Computed values

[r2SCAN+rVV10] HfO2:Gd (Pca2₁, 12.5% cation-site substitution, 3.12% of O sites vacant for charge balance), (001) layer under equibiaxial strain of -2%, one Hf28Gd4O62 special quasi-random cell, domain-wall-free switching through Pbcm with oxygen displaced across the cation layers (remark: 4f levels left out): volume per cation site (TS) = 33.15 Å3, calculated band gap (at the transition state) = 3.5 eV
[HSE06] interstitial O inside the layer in free-standing monolayer 2H-MoTe2 (remark: may be a broken-symmetry spin state; such sites, shapes and spins missed their lab check): N_↑ − N_↓ (q = -1) = 1 Bohr magnetons
[HSE06] alpha-quartz SiO2 in P3_221, no. 154, Cd(Si), charge +1, spin 3/2, about C1 symmetry, nucleus: O with 1 Si at 1.59 Å and 1 Cd at 2.02 Å, 2.58 Å from the atom with the most spin (remark: a lower, rearranged state exists): ¹⁷O principal hyperfine coupling constant (smallest in magnitude) = -9.57 MHz, oxygen-17 hyperfine interaction tensor eigenvalue with the middle absolute value = -11.2 MHz, principal component of A(¹⁷O) with the largest absolute value = -21.1 MHz, core correction A_1c to the ¹⁷O Fermi-contact hyperfine coupling = 3.32 MHz
[r2SCAN+rVV10//rev-vdW-DF2] cyclo[C(CC)CHCHCHCH] adsorbed on Mo(110) precovered with 10.7 O per nm², 1.12 nm² cell (remark: the same calculation in rev-vdW-DF2 missed its lab check on clean surfaces; the layer rearranges into a higher form than its reference, and a lower one may exist; the layer has a lower arrangement that the search missed): E_form using CH4 gas and H2 gas as references = 9.10 eV, shift in adsorption energy vs. the clean surface (positive if weaker) = 2.53 eV
[PBE0-D3(BJ)//ωB97X-D3(BJ)] reaction of SiCl(NH2)3 with NH3 to form Si(NH2)4 and HCl in the gas phase (remark: the same calculation in ωB97M-V missed its lab check on activation energies): ΔH_TS (298 K, singlet, step 2 of 2, vs. separated reactants) = -9.1 kJ/mol
[RPBE] single Ir adatom at a B step (with a triangular microfacet) of fcc Co(111) (remark: the adatom is metastable, as it's lower once it enters or rearranges the surface): ΔE(terrace → step foot) = -0.709 eV
[PBEsol on HSE06 geometries] theta-Al2O3, V(Al)-Ga(Al) complex, charge -2, spin 1/2, on the Al site with 4 O at a mean 1.77 Å and the Al site with 4 O at a mean 1.77 Å, about C1 symmetry, nucleus: Al with 6 O at 1.84 to 2.05 Å, 1.89 Å from the atom with the most spin: aluminum-27 nuclear quadrupole coupling eQV_zz/h = 4.06 MHz, local spin population from Voronoi analysis = -0.004 electrons
[RPBE//r2SCAN+rVV10] bare Rh(111) following sulfur adsorption, 4.0 × 10¹⁴ cm⁻² S added, removal of one surface atom as Rh(g), 0.75 nm² supercell (remark: not checked against measurements; an upper bound; r2SCAN+rVV10's magnetism here may be an artefact): energy required for removal at the least strongly held site found, any ligands being taken from the surface = 6.44 eV
[r2SCAN ΔSCF on r2SCAN+rVV10 geometries] hydroxylated MgO(111) surface with 13.1 bridging OH groups per nm², Cl atom (bonded to Si; accepting 2 H bonds from O; Cl-Si 2.39 Å) of intact adsorbed SiH2Cl2, θ = 1.09 nm⁻² (remark: its lab check passed, but had no case like this; at best metastable, as a reacted form is lower; a bond of the surface opens): Cl 2p3/2 core ionization energy (relative to the vacuum level of the surface with no adsorbate, calibrated using one experimental peak) = 201.04 eV
[DD-r2SCAN] Si, Si(i)-B(Si) complex, N↑ − N↓ equivalent to 0 μB at q = +1 and 1 μB at q = 0 (remark: one charge is never the lowest (negative U)): mass-weighted structural difference ΔQ = (Σ m_i ΔR_i²)^½ between charge states +1 and 0 = 4.78 amu^½ Å, largest shift in atomic position between the relaxed +1 and 0 charge states = 0.58 Å
[B3LYP-D4/C-PCM] second transition state in the aqueous oxidation of the Ge-Ge bond of Ge(OGeH3)(GeH3)2-GeH3 (a cluster model of germanium under its native oxide) by peracetic acid, 3 further explicit waters, etchant at 1 mol/L, multistep oxidation; at this point: Ge-O forms, Ge-Ge breaks, O-O breaks and H transfer: Ge–Ge distance to the leaving group = 2.587 Å, modulus of the imaginary frequency ω_i = 507 cm-1
[LAK on r2SCAN geometries] amorphous 3:2:1 indium-gallium-zinc oxide, O atom (bonded to 4 In; 3.04 Å from the defect) at an O vacancy (charge 0; the missing O was bonded to 2 In and 1 Ga; nearest metals In at 1.5 Å, In at 1.8 Å, Ga at 2.2 Å, In at 3.6 Å and Ga at 3.7 Å) (remark: such values missed their lab check; a learned potential made the glass; the structure isn't a minimum in HSE06; the sign means little, as η is near 1): ¹⁷O quadrupolar coupling constant C_Q = -1.84 MHz
[B3LYP-D4/C-PCM] the first transition state in the aqueous cleavage of the Si-N bond of Si(OSi(OH)3)(OH)2-NHSiH3 (a cluster model of nitride with silica on it) by HF with HCl, 3 further explicit waters, etchant at 1 mol/L, its parts already together, associative path; at this point: Si-F forms and H transfer: length of the Si–N bond to the leaving group = 1.862 Å, modulus of the imaginary frequency ω_i = 234 cm-1, d(Si–F) of the forming bond = 2.312 Å, forming bond–leaving group bond angle = 175 degrees
[r2SCAN+rVV10] adsorbate-free W(110), band of the symmetric C-H stretch of CH3 bonded to C (2 modes per cell) at the reacting site after the step Ru(dmbd)(CO)3 → Ru(dmbd)(CO)2* + CO* (dmbd = 2,3-dimethylbutadiene), 1.1 nm² surface cell (remark: such values missed their lab check in r2SCAN+rVV10; the product may have lower forms): intensity-weighted harmonic frequency ΣI_iω_i/ΣI_i = 3002 cm-1, 0→1 transition wavenumber (Morse oscillator estimate) = 2871 cm-1, harmonic vibrational frequency upon H-to-D isotopic substitution = 2160 cm-1
[DD-RSH-CAM] B4C in Cm, no. 8, Pt(i) (remark: a lower state may be missing; this method missed its lab check): highest stable defect charge state = 2 e, minimum stable charge state = -2 e
[HSE06 on r2SCAN geometries] indium zinc oxide (amorphous, 2 In per 1 Zn), O atom (bonded to 3 In and 1 Zn; 3.62 Å from the defect) at an O vacancy (charge 0; the missing O was bonded to 3 In; nearest metals In at 1.9 Å, In at 2.0 Å, In at 2.5 Å, Zn at 3.0 Å and Zn at 3.1 Å) (remark: such values missed their lab check; a learned potential made the glass): ¹⁷O quadrupolar coupling constant C_Q = 3.99 MHz
[rev-vdW-DF2] the reaction Co(tmeda)Cl2* → Co(tmeda)Cl* + Cl* on Co/Si-terminated CoSi2(110), tmeda: tetramethylethylenediamine: length of the breaking Co-Cl bond in the transition state = 2.50 Å, magnitude of the imaginary vibrational wavenumber at the saddle point, slab kept rigid = 126 cm-1, transition-state net Bader charge of the adsorbate = -0.59 e, zero-point vibrational energy correction to the forward reaction barrier = -0.03 eV
[r2SCAN+rVV10] β-phase Si3N4 (0001) surface with areal densities of 6.0 NH2/nm² and 6.0 NH/nm², band of the symmetric N-H stretch of weakly hydrogen-bonded NH2 bonded to Si (5 modes per cell) at the reacting site before the step N-MoF5* + N2H4 → N-MoF4(NHNH2)* + HF (earlier: MoF6 binds at N-H and loses F as HF; one surface proton had also moved), 1.5 nm² surface cell (remark: such values missed their lab check in r2SCAN+rVV10): harmonic frequency ω of the band's lowest-frequency mode = 3472 cm-1, ω_harm (highest mode of the band) = 3538 cm-1, harmonic frequency ω seen with the IR field perpendicular to the surface plane = 3497 cm-1, harmonic wavenumber ν̃ probed by an in-plane electric field = 3516 cm-1
[HSE06 ΔSCF on r2SCAN geometries] gallium zinc oxide (amorphous, 5 Ga per 1 Zn), Ga atom (neighbours O at 1.87, 1.95, 2.00 and 2.02 Å; H at 1.69 Å; nearest metal Ga at 2.99 Å; 1.69 Å from the defect) at an O vacancy holding two H (charge 0; as two H on metals; the missing O was bonded to 2 Ga and 1 Zn; nearest metals Ga at 1.7 Å, Ga at 1.9 Å, Zn at 2.0 Å, Ga at 3.0 Å and Ga at 3.2 Å) (remark: not checked against measurements; a learned potential made the glass): Ga 2p XPS binding energy shift vs. the mean over Ga atoms in the defect-free film = -0.39 eV
[r2SCAN] Te segregant at the coincidence interface between Cu(111) and β-Si3N4(0001), site of lowest segregation energy, one solute atom per 0.50 nm², near-coincidence match of 9:1 surface cells, in-plane rotation 0°, misfit accommodated by straining Si3N4 -0.3% and -0.3% (remark: an idealized interface, with no sites tried inside the Si3N4): shortest Te-Cu distance from the solute = 2.55 Å, shortest Te-N distance from the solute = 3.38 Å, Bader charge on the Te solute atom = -0.15 e, Voronoi volume of the Te solute = 15.0 Å3
[PBEsol ΔSCF on r2SCAN+rVV10 geometries] hydroxylated monoclinic HfO2(001), with 7.6 bridging OH per nm², surface O atom (bonded to 2 Hf, and to C of the adsorbate; 0.1 Å below the adsorbate-free surface's top heavy atom) beside reacted hexafluorobutadiene (turned into C4HF6 (with H from the slab, on Hf and O)), coverage 0.95 per nm² (remark: its lab check passed, but had no case like this; other products may be lower): O 1s core ionization energy (relative to the vacuum level of the surface with no adsorbate, calibrated using one experimental peak) = 537.86 eV, ΔBE(O 1s) vs. the substrate peak = 2.46 eV
[PBE0-D3(BJ)//ωB97X-D3(BJ)] gaseous CrO2, name: chromium dioxide: adiabatic electron affinity E_ea = 2.51 eV
[r2SCAN] gallium zinc oxide (amorphous, 2 Ga per 1 Zn), Ga atom (bonded to 4 O; 3.41 Å from the defect) at an O vacancy (charge +2; the missing O was bonded to 2 Ga and 1 Zn; nearest metals Ga at 1.8 Å, Zn at 2.3 Å, Ga at 2.4 Å, Ga at 3.1 Å and Ga at 3.1 Å) (remark: not checked against measurements; a learned potential made the glass; without the cell's charged background, about 0.2 eV higher per unit of positive charge; with the core hole its sign may differ): initial-state Ga 1s core-level binding energy shift relative to the Ga average in the defect-free film = 0.48 eV, initial-state Ga 1s core-level shift (CLS) from the same atom's binding energy in the pristine structure = 0.59 eV
[PBE0-D3(BJ) on r2SCAN+rVV10 geometries] amorphous Na2Si2O5, reaction Si-O + HF → Si-F + H-O of one molecule with one Si-O bond, at one 1.67 Å bond picked as typical, with the attacked Si bonded to 4 O, and the leaving O to 2 Si at an angle of 128° to the bond (remark: a learned potential made the glass; the highest of 2 saddles): calculated E_g(Γ) at the transition state = 5.73 eV
[ωB97M-V/C-PCM//B3LYP-D4] reaction of the F⁻ anion with Zr(OH)3–OZr(OH)3 (model compound for ZrO2) that cleaves the Zr–O linkage in water, 6 added explicit waters, c(etchant) = 1 mol/L, via initial addition of the new group to the metal (remark: this method missed its lab check; includes the metal's uptake of water; the metal may hold too few waters; forms with a further bridge, which can be much lower, were left out): relative Gibbs energy of the pre-reactive complex (25 °C, separated reactants as zero) = -138.3 kJ/mol, activation free energy from the separated reactants to the first transition state (Zr–F bond formation) at 25 °C = -108.2 kJ/mol, Gibbs free energy of the intermediate (bond intact, new non-water ligand on the metal) relative to the separated reactants at 25 °C = -182.0 kJ/mol, ΔG of TS2 vs. separated reactants (Zr–O cleavage, 25 °C) = -128.7 kJ/mol, Gibbs free energy of the product complex relative to the separated reactants at 25 °C = -171.9 kJ/mol
[BEEF-vdW on rescaled rev-vdW-DF2 geometries] outward hopping of atomic Cl at the Cu(111) facet, Cl coverage 2.0 nm⁻², outward, lowest-energy site at 2.15–4.3 Å depth → lowest-energy surface site (remark: not checked against measurements; a whole plane shifted sideways, so it may depend on the slab's size; metastable, as a structure with a displaced host atom lies lower; the saddle leads to a state with a displaced host atom; not the effective barrier, as the route passes a lower minimum that would trap the atom): transition-state energy relative to the initial state, excluding zero-point energy = 0.02 eV
[r2SCAN+rVV10//rev-vdW-DF2] reaction of gaseous ZrBr4 with 8 SiH3Cl(g) to give solid ZrSi2, 2 SiBr2(g), 4 SiCl2(g) and 12 H2(g) (remark: this method missed its lab check, putting depositions too far uphill): reaction energy (electronic) = 10.27 eV, thermodynamic driving force as ΔG of reaction at 200 °C, each gas at 1 bar = 4.43 eV, thermodynamic driving force as ΔG of reaction at 300 °C, each gas at 1 bar = 3.35 eV, thermodynamic driving force as ΔG of reaction at 400 °C, each gas at 1 bar = 2.26 eV
[HSE06] bixbyite In2O3 in Ia-3, Zn on In's site, on the In site with 6 O neighbours at a mean 2.19 Å, net spin 1 μB at charge 0 and 0 μB at charge -1, in a metastable form at charge 0 (remark: the same atoms are lower as another defect; such energies were too low in their lab check): vertical photoluminescence energy for electron capture at charge 0 = 0.70 eV, vertical optical ionization energy, electron to the conduction band, initial charge state -1 = 2.37 eV
[transition-state theory with Eckart tunneling on ωB97M-V//ωB97X-D3(BJ)] the gas-phase abstraction Ti(CH3)Cl3 + H → Ti(CH2)Cl3 + H2 (remark: not checked against measurements): high-pressure-limit log₁₀(reaction efficiency per collision) at 100 °C = -6.0, high-pressure-limit log₁₀(reaction efficiency per collision) at 200 °C = -5.2, high-pressure-limit log₁₀(reaction efficiency per collision) at 300 °C = -4.7, high-pressure-limit log₁₀(reaction efficiency per collision) at 400 °C = -4.3
[r2SCAN on HSE06 geometries] InGaZnO4 in P2/m, no. 10, W(In)-Li(Zn) complex, Ga and Zn ordered in rows, charge +1, spin 1/2, on the In site with 6 O at a mean 2.19 Å, about C1 symmetry, nucleus: Ga with 5 O at 1.84 to 2.11 Å, 3.6 Å from the atom with the most spin (remark: sensitive to the k-mesh; the isotropic part lacks core polarization; in a test radical the isotropic part was over 25% off the all-electron value): A_iso(⁶⁹Ga) = 31.4 MHz, dipolar hyperfine coupling T(⁶⁹Ga) (A∥ = A_iso + 2T) = 1.50 MHz
[harmonic transition-state theory on r2SCAN+rVV10//rev-vdW-DF2] the reaction cyclo[CH2CH2CH2CH2CH]* → cyclo[CH2CH2CH2CHCH]* + H* on Al/Cu-terminated θ-CuAl2(101) (remark: the same calculation in rev-vdW-DF2 missed its lab check on barriers): base-10 logarithm of the forward reaction rate constant in s⁻¹ at 200 °C = 1.4, base-10 logarithm of the forward reaction rate constant in s⁻¹ at 300 °C = 3.4, base-10 logarithm of the forward reaction rate constant in s⁻¹ at 400 °C = 4.8, log10 k_b (s⁻¹ per site, unit coverages) at 300 °C = 6.5
[DD-PBE0 on HSE06 geometries] zircon-type ZrSiO4, H(i)-P(Si) complex, charge -1, spin 1/2, about C1 symmetry, nucleus: O with 1 Si at 1.61 Å and 2 Zr at 2.20 to 2.22 Å, 2.22 Å from the atom with the most spin (remark: this charge is never the stable one): isotropic hyperfine parameter a for ¹⁷O = 5.59 MHz, axial component of the ¹⁷O hyperfine tensor, (A∥ − A_iso)/2 = -1.55 MHz, local spin population from Voronoi analysis = 0.036 electrons